Boltzmann equation in r2SCAN run on CsRbLa₂Si₂O₈ (space group P2₁, #4), temperature: 300 finished: κl,avg at T = 300 K (r²SCAN) = 1.31 W m⁻¹ K⁻¹, lowest principal lattice thermal conductivity at 300 K from the phonon Boltzmann equation with r2SCAN force constants = 1.12 W m⁻¹ K⁻¹, r2SCAN Boltzmann-transport lattice thermal conductivity anisotropy (highest/lowest direction) at 300 K = 1.30, mean relative spectral width of the phonon modes at 300 K from Boltzmann transport theory at the r²SCAN level = 2.60 %, ratio of coherence conductivity κc to total lattice thermal conductivity κL at 300 K (BTE with the r2SCAN functional) = 24.00 %
Boltzmann equation in r2SCAN run on Cs2TiO3 (space group Cmce), temperature: 300 finished: κl,avg at T = 300 K (r²SCAN) = 0.98 W m⁻¹ K⁻¹, lowest principal lattice thermal conductivity at 300 K from the phonon Boltzmann equation with r2SCAN force constants = 0.61 W m⁻¹ K⁻¹, r2SCAN Boltzmann-transport lattice thermal conductivity anisotropy (highest/lowest direction) at 300 K = 2.68, mean relative spectral width of the phonon modes at 300 K from Boltzmann transport theory at the r²SCAN level = 5.00 %, ratio of coherence conductivity κc to total lattice thermal conductivity κL at 300 K (BTE with the r2SCAN functional) = 19.12 %
Boltzmann equation in r2SCAN run on Cs₈AuTl₃In₈ (space group R3̄c, #167), temperature: 300 finished: κl,avg at T = 300 K (r²SCAN) = 0.18 W m⁻¹ K⁻¹, lowest principal lattice thermal conductivity at 300 K from the phonon Boltzmann equation with r2SCAN force constants = 0.17 W m⁻¹ K⁻¹, r2SCAN Boltzmann-transport lattice thermal conductivity anisotropy (highest/lowest direction) at 300 K = 1.06, mean relative spectral width of the phonon modes at 300 K from Boltzmann transport theory at the r²SCAN level = 7.74 %, ratio of coherence conductivity κc to total lattice thermal conductivity κL at 300 K (BTE with the r2SCAN functional) = 38.07 %
Boltzmann equation in r2SCAN run on K4SnO4 (space group P-1), temperature: 300 finished: κl,avg at T = 300 K (r²SCAN) = 1.27 W m⁻¹ K⁻¹, lowest principal lattice thermal conductivity at 300 K from the phonon Boltzmann equation with r2SCAN force constants = 1.14 W m⁻¹ K⁻¹, r2SCAN Boltzmann-transport lattice thermal conductivity anisotropy (highest/lowest direction) at 300 K = 1.29, mean relative spectral width of the phonon modes at 300 K from Boltzmann transport theory at the r²SCAN level = 5.60 %, ratio of coherence conductivity κc to total lattice thermal conductivity κL at 300 K (BTE with the r2SCAN functional) = 31.00 %
Boltzmann equation in r2SCAN run on YScSi₂O₄N₂ (space group C2/c, #15), temperature: 300 finished: κl,avg at T = 300 K (r²SCAN) = 10.4 W m⁻¹ K⁻¹, lowest principal lattice thermal conductivity at 300 K from the phonon Boltzmann equation with r2SCAN force constants = 8.10 W m⁻¹ K⁻¹, r2SCAN Boltzmann-transport lattice thermal conductivity anisotropy (highest/lowest direction) at 300 K = 1.65, mean relative spectral width of the phonon modes at 300 K from Boltzmann transport theory at the r²SCAN level = 1.13 %, ratio of coherence conductivity κc to total lattice thermal conductivity κL at 300 K (BTE with the r2SCAN functional) = 4.58 %
Boltzmann equation in r2SCAN run on Ge₉Si (space group I4̄, #82), temperature: 300 finished: κl,avg at T = 300 K (r²SCAN) = 41.5 W m⁻¹ K⁻¹, lowest principal lattice thermal conductivity at 300 K from the phonon Boltzmann equation with r2SCAN force constants = 40.79 W m⁻¹ K⁻¹, r2SCAN Boltzmann-transport lattice thermal conductivity anisotropy (highest/lowest direction) at 300 K = 1.03, mean relative spectral width of the phonon modes at 300 K from Boltzmann transport theory at the r²SCAN level = 0.41 %, ratio of coherence conductivity κc to total lattice thermal conductivity κL at 300 K (BTE with the r2SCAN functional) = 0.32 %
Boltzmann equation in r2SCAN run on Rb₃Zn₇TlSn₆Sb₁₀ (space group R3c, #161), temperature: 300 finished: κl,avg at T = 300 K (r²SCAN) = 0.42 W m⁻¹ K⁻¹, lowest principal lattice thermal conductivity at 300 K from the phonon Boltzmann equation with r2SCAN force constants = 0.40 W m⁻¹ K⁻¹, r2SCAN Boltzmann-transport lattice thermal conductivity anisotropy (highest/lowest direction) at 300 K = 1.04, mean relative spectral width of the phonon modes at 300 K from Boltzmann transport theory at the r²SCAN level = 3.20 %, ratio of coherence conductivity κc to total lattice thermal conductivity κL at 300 K (BTE with the r2SCAN functional) = 33.00 %
Boltzmann equation in r2SCAN run on GaSiCN (space group P3m1, #156), temperature: 300 finished: κl,avg at T = 300 K (r²SCAN) = 199.5 W m⁻¹ K⁻¹, lowest principal lattice thermal conductivity at 300 K from the phonon Boltzmann equation with r2SCAN force constants = 172.82 W m⁻¹ K⁻¹, r2SCAN Boltzmann-transport lattice thermal conductivity anisotropy (highest/lowest direction) at 300 K = 1.23, mean relative spectral width of the phonon modes at 300 K from Boltzmann transport theory at the r²SCAN level = 0.30 %, ratio of coherence conductivity κc to total lattice thermal conductivity κL at 300 K (BTE with the r2SCAN functional) = 0.00 %
Boltzmann equation in r2SCAN run on K₂NiH₄ (space group I4/mmm, #139), temperature: 300 finished: κl,avg at T = 300 K (r²SCAN) = 3.87 W m⁻¹ K⁻¹, lowest principal lattice thermal conductivity at 300 K from the phonon Boltzmann equation with r2SCAN force constants = 3.86 W m⁻¹ K⁻¹, r2SCAN Boltzmann-transport lattice thermal conductivity anisotropy (highest/lowest direction) at 300 K = 1.01, mean relative spectral width of the phonon modes at 300 K from Boltzmann transport theory at the r²SCAN level = 7.10 %, ratio of coherence conductivity κc to total lattice thermal conductivity κL at 300 K (BTE with the r2SCAN functional) = 6.00 %
Boltzmann equation in r2SCAN run on Be₂Al₂CSe₃ (space group P4̄m2, #115), temperature: 300 finished: κl,avg at T = 300 K (r²SCAN) = 50.4 W m⁻¹ K⁻¹, lowest principal lattice thermal conductivity at 300 K from the phonon Boltzmann equation with r2SCAN force constants = 36.51 W m⁻¹ K⁻¹, r2SCAN Boltzmann-transport lattice thermal conductivity anisotropy (highest/lowest direction) at 300 K = 1.57, mean relative spectral width of the phonon modes at 300 K from Boltzmann transport theory at the r²SCAN level = 0.32 %, ratio of coherence conductivity κc to total lattice thermal conductivity κL at 300 K (BTE with the r2SCAN functional) = 0.15 %
Boltzmann equation in r2SCAN run on Li₂SiO₃ (space group Cmc2₁, #36), temperature: 300 finished: κl,avg at T = 300 K (r²SCAN) = 13.3 W m⁻¹ K⁻¹, lowest principal lattice thermal conductivity at 300 K from the phonon Boltzmann equation with r2SCAN force constants = 11.24 W m⁻¹ K⁻¹, r2SCAN Boltzmann-transport lattice thermal conductivity anisotropy (highest/lowest direction) at 300 K = 1.41, mean relative spectral width of the phonon modes at 300 K from Boltzmann transport theory at the r²SCAN level = 1.40 %, ratio of coherence conductivity κc to total lattice thermal conductivity κL at 300 K (BTE with the r2SCAN functional) = 4.00 %
Boltzmann equation in r2SCAN run on B9C2N9 (space group R3m), temperature: 300 finished: κl,avg at T = 300 K (r²SCAN) = 688.9 W m⁻¹ K⁻¹, mean relative spectral width of the phonon modes at 300 K from Boltzmann transport theory at the r²SCAN level = 0.04 %